DFT results

We ran r2SCAN on the (100) surface of NiCoFe2 [Imm2] (thickness t = 7.4 Å) and found that its electronic DOS in a window of about ±0.2 eV centered on the Fermi energy is 0.866 states/eV per atom, its spin polarization near EF is -55.23 % and its highest spin moment of any atom is 3.111 Bohr magnetons.

We ran PBEsol on Zn4Pd3Ag [R-3m] and found that its cell volume per atom is 14.4 Å³/atom.

We ran HSE06@PBE on the (11-20) surface of RbAsF6 (rubidium hexafluoroarsenate(V)) [R-3] (thickness t = 3.8 Å) and found that its theoretical lowest direct band-gap energy E_dir is 8.337 eV.

We ran PET-OMat-S+D3(BJ) (machine-learned potential) on Sb2O2BrI [P4mm] and found that its cell volume per atom is 21.2 Å³/atom.

We ran r²SCAN+rVV10 on MnCd4S5 [Cm] and found that its highest spin moment of any atom is 4.410 Bohr magnetons.

We ran WC on a film, in (10-10) orientation, of Nb2C (niobium hemicarbide) (~8 Å thick) and found that its electronic DOS in a window of about ±0.2 eV centered on the Fermi energy is 0.864 states/eV per atom.

When the (100) surface of Cd3F2Br4 [I4/mmm] (thickness t = 7.9 Å) is calculated with LDA, the electron affinity χ is 4.74 eV.

We ran PBEsol on the (10-10) surface of rhombohedral trinickel carbide (thickness t = 5.2 Å) and found that its avg. NN distance rNN is 1.798 Å, its slab thickness d between the centres of the outermost atoms is 3.848 Å and its minimum distance between any two atoms is 1.760 Å.